At the LDA level, TiZnCl6 (space group R-3) (remark: doubtful) shows an average electron effective mass of 1.52 m_0.
At the PBE level, GeTiO4 (space group P-421m) (lattice fixed to that of GeSiO4) shows an average electron effective mass of 1.18 m_0.
At the PBE level, an isolated sheet of molybdenum diselenide (MoSe2) (lattice fixed to that of MoS2) shows an average electron effective mass of 0.54 m_0.
According to rev-vdW-DF2, GeBi2Sb2Te7 (space group P3m1) (-0.8% biaxial strain in the (0001) plane) (remark: doubtful: the gap is so narrow that the bands may be inverted) has an average electron effective mass of 0.11 m_0.
At the r2SCAN+D3(BJ) level, Ti2NaLaO6 (space group P4/mmm) (remark: doubtful) shows an average electron effective mass of 0.66 m_0.
At the PBE level, Rb3CsCl3I (space group Pm-3m) (+1% uniaxial strain along [110]) shows an average electron effective mass of 0.41 m_0.
At the PBEsol level, In2AlN3 (space group P-3m1) (+1.2% uniaxial strain along [11-20]) shows an average electron effective mass of 0.13 m_0.
At the PW91 level, NbTaLi2O6 (space group R-3) (+2% strain applied along the [1-100] axis) (remark: doubtful) shows an average electron effective mass of 0.60 m_0.